Simulation summary

the reaction Al(CH3)F2* → Al(CH3)F* + F* on Mo(321) | r²SCAN+rVV10//rev-vdW-DF2 (remark: this method puts whole depositions too far uphill) | ΔE$_{rxn}$ (species adsorbed separately) -0.27 eV
bare Ru(0001) slab, reaction RuO4 → RuO3* + O* at a full inhibitor layer of CF3COOH (bound by CF3COOH → C2O2F3* + ½ H2; 6.3 per nm²), A = 1.57 nm² per cell | r²SCAN+rVV10 (remark: not checked against measurements; the inhibitors move aside, over an unknown barrier) | reaction energy to the adsorbed products, relative to the separated reactants -3.08 eV